First-principles data

crystal & space group & case & theory & result \\
\hline
Y$_2$AsBi & P4/mmm, tetragonal & - & DFT (r2SCAN) & a-axis lattice constant 4.304 angstrom; c 6.091 angstrom; volumetric mass density 6.794 g/cm^3; avg. NN distance r$_{NN}$ 3.043 angstrom \\
Ge$_2$Bi$_2$Te$_5$ & P1, triclinic & P1 atomic arrangement with 61% mixed pairs & PET-OMat-S (machine-learned potential) & incompressibility 20 GPa \\